{"compound": "Mg3Ni7B2", "space_group": "R-3m, rhombohedral", "method": "r2SCAN", "minimum Ni–B interatomic distance [angstrom]": 1.97, "NN Ni–Ni separation [angstrom]": 2.43, "minimum Mg–Ni interatomic distance [angstrom]": 2.81}
{"compound": "RbLaTeBr2", "space_group": "Cmcm, orthorhombic", "method": "r2SCAN+rVV10", "minimum La–Br interatomic distance [angstrom]": 2.91, "minimum La–Te interatomic distance [angstrom]": 3.24, "minimum Rb–Br interatomic distance [angstrom]": 3.40}
{"compound": "Sr6AgIn3", "space_group": "P21/m, monoclinic", "method": "r2SCAN", "minimum Sr–Ag interatomic distance [angstrom]": 3.22, "minimum Sr–In interatomic distance [angstrom]": 3.32, "NN In–In separation [angstrom]": 3.36}
{"compound": "LiNpBr6", "space_group": "R-3, rhombohedral", "method": "r2SCAN+rVV10", "minimum Np–Br interatomic distance [angstrom]": 2.68, "minimum Li–Br interatomic distance [angstrom]": 2.73}
{"compound": "Rb3Y2UTe6", "space_group": "C2/m, monoclinic", "method": "r2SCAN+rVV10", "minimum Y–Te interatomic distance [angstrom]": 3.11, "minimum U–Te interatomic distance [angstrom]": 3.18, "minimum Rb–Te interatomic distance [angstrom]": 3.58}
{"compound": "MnPtSbO6", "space_group": "C2/c, monoclinic", "method": "r2SCAN+U", "minimum Mn–O interatomic distance [angstrom]": 1.97, "minimum Sb–O interatomic distance [angstrom]": 1.97, "minimum Pt–O interatomic distance [angstrom]": 1.99}
{"compound": "Pt2SeS3", "space_group": "C2/m, monoclinic", "method": "r2SCAN+rVV10", "minimum Pt–S interatomic distance [angstrom]": 2.39, "minimum Pt–Se interatomic distance [angstrom]": 2.48}
{"compound": "K3BaPu2O9", "space_group": "Cm", "method": "r2SCAN", "minimum Pu–O interatomic distance [angstrom]": 1.91, "minimum Ba–O interatomic distance [angstrom]": 2.52, "minimum K–O interatomic distance [angstrom]": 2.73}
{"compound": "MgZrZn2", "space_group": "P4/mmm, tetragonal", "method": "r2SCAN", "minimum Mg–Zn interatomic distance [angstrom]": 2.81, "minimum Zr–Zn interatomic distance [angstrom]": 2.91}
{"compound": "FeTiSbO6", "space_group": "P-31c, trigonal", "method": "r2SCAN+U", "minimum Ti–O interatomic distance [angstrom]": 1.97, "minimum Sb–O interatomic distance [angstrom]": 1.99, "minimum Fe–O interatomic distance [angstrom]": 2.07}
{"compound": "LaBi2Sb2", "space_group": "Cmcm, orthorhombic", "method": "r2SCAN+rVV10", "minimum Bi–Sb interatomic distance [angstrom]": 3.13, "NN Sb–Sb separation [angstrom]": 3.16, "NN Bi–Bi separation [angstrom]": 3.18, "minimum La–Sb interatomic distance [angstrom]": 3.29}
{"compound": "LaSn2Sb2", "space_group": "Cmcm, orthorhombic", "method": "r2SCAN+rVV10", "NN Sn–Sn separation [angstrom]": 3.07, "minimum Sn–Sb interatomic distance [angstrom]": 3.09, "NN Sb–Sb separation [angstrom]": 3.11, "minimum La–Sb interatomic distance [angstrom]": 3.26}